1. Sr2AlGeP (P2_1/m), (010) slab, film thickness 8.5 Å: HSE ionization potential (IP) 3.04 eV
2. MgZrNi2Bi2 (I-42d), (110) slab, film thickness 10.9 Å: HSE ionization potential (IP) 4.00 eV
3. Mg6SSe5 (C2/m), (010) surface, 11.5 Å film: optB86b-vdW ionization potential (IP) 5.16 eV
4. Ga5NAs4 (Imm2), (100) slab, film thickness 7.7 Å: r²SCAN ionization potential (IP) 5.46 eV
5. ScBi3Se6 (P2_1/m), (010) slab, film thickness 6.0 Å: HSE ionization potential (IP) 5.50 eV
6. GaBAs2 (P3m1), (11-20) slab, film thickness 7.3 Å: PBEsol+D3(BJ) ionization potential (IP) 4.89 eV
7. PbF3 (Fm-3m), (001) slab, film thickness 18.0 Å: mTASK ionization potential (IP) 8.49 eV
8. MnPdTe4 (C2/m), (010) slab, film thickness 4.0 Å: r²SCAN (remark: doubtful) ionization potential (IP) 4.50 eV
9. Pb2SSe (Pmn2_1), (100) slab, film thickness 6.4 Å: r²SCAN ionization potential (IP) 4.70 eV
10. potassium astatide (Fm-3m), (110) slab, film thickness 12.7 Å: WC ionization potential (IP) 5.09 eV
11. Bi2Si2O7 (C2/m), (110) slab, film thickness 16.7 Å: r²SCAN ionization potential (IP) 6.40 eV
12. ScGeTaO6 (P4_2nm), (100) slab, film thickness 4.6 Å: r2SCAN+D3(BJ) ionization potential (IP) 8.11 eV
13. Li2SrAsH (Cmcm), (100) surface, 6.3 Å film: HISS ionization potential (IP) 4.35 eV
14. bismuth bromide (P2_1/c), ultrathin sheet, 1 ML: optB88-vdW ionization potential (IP) 7.50 eV
15. InAl2P2Sb (Imm2), (010) slab, film thickness 12.4 Å: HSE ionization potential (IP) 4.80 eV
16. CsAlSe2 (Ama2), (110) slab, film thickness 11.0 Å: N12-SX (remark: doubtful: the cells may differ in a second way, such as a distortion that only some of them made, so their differences needn't come from the stated change) ionization potential (IP) 5.57 eV
17. Zr3S5Te (P31m), ultrathin sheet, 1 ML: rVV10 ionization potential (IP) 6.04 eV
18. Cd2SeTe (P4/nmm), (100) slab, film thickness 4.2 Å: r²SCAN ionization potential (IP) 4.96 eV
19. Cs2CdAsH (P2_1/m), (100) slab, film thickness 21.7 Å: N12-SX ionization potential (IP) 2.21 eV
20. rhombohedral chromium(III) chloride (R-3), ultrathin sheet, 2 monolayers: r2SCAN+rVV10 ionization potential (IP) 7.38 eV
21. MgCd2S3 (Cmc2_1), (100) slab, film thickness 12.2 Å: GGA-PBEsol ionization potential (IP) 6.38 eV
22. CaMgF4, (001) film, about 8 Å thick (on the ordered crystal's own axes), with Br for the outermost F: DFT-LDA ionization potential (IP) 7.24 eV
23. YScInN3 (P4/nmm), (001) slab, film thickness 13.9 Å: HISS ionization potential (IP) 4.05 eV
24. GeSiO4 (P-42_1m), (001) slab, film thickness 5.6 Å: DFT-LDA ionization potential (IP) 8.28 eV